DFT results

When the Ti-Nb-Co compound Ti$_{4}$NbCo$_{5}$ [No. 123] is calculated with PBEsol+DMFT, the largest local d moment surviving at long times in the paramagnet is 0.633 μB, the max. instantaneous d moment is 1.764 μB and the quasiparticle mass renormalisation is 1.774.
When the Ba-Bi compound BaBi [No. 189] is calculated with HSE06 hybrid DFT, the calculated energy band gap is 0.3 eV.
We ran HSE06 hybrid DFT on CuIn [P63/mmc] and found that its lowest optical-branch frequency at the BZ center (negative for an imaginary mode) is 96.86 cm^-1.
We ran PET-OMAD-S (machine-learned potential) on AgCdHgGaTe4 [I-4] and found that its formation energy per atom is -0.2 eV per atom.
We ran PET-OMat-S (machine-learned potential) on IrGe2 [Pnnm] and found that its cell volume per atom is 18 Å³/atom.
We ran r2SCAN meta-GGA on In$_{3}$Al$_{2}$N$_{3}$P$_{2}$ [No. 8] and found that its average distance between each N atom and its closest neighbour is 1.942 Å.
We ran revPBE0+SOC on CdZnSi$_{2}$SbP$_{3}$ [No. 1] (at 8 GPa) and found that its calculated energy band gap is 2.1 eV.
We ran r2SCAN meta-GGA on Rb2PbI4 [C2/m] and found that its cell volume per atom is 46 Å³/atom.